Calculated properties

Formula; Space group; Method; Result
CaCuO2; P21/m; r²SCAN+U; net spin moment 0.0 Bohr magnetons per atom
Ti3Ta2Mo; P-1; r2SCAN; "shortest Mo–Mo distance 2.63 Å; shortest Ti–Mo distance 2.67 Å; shortest Ta–Mo distance 2.72 Å; shortest Ti–Ta distance 2.80 Å"
fcc scandium; -; r2SCAN; Sc 3d partial density of states at the Fermi level per eV per Sc atom 0.84
Mg8PtZn2; C2/m; r2SCAN; "C11 90.0 GPa; C12 17.5 GPa; C13 30.4 GPa; C22 109 GPa; C23 36.1 GPa; C33 102 GPa"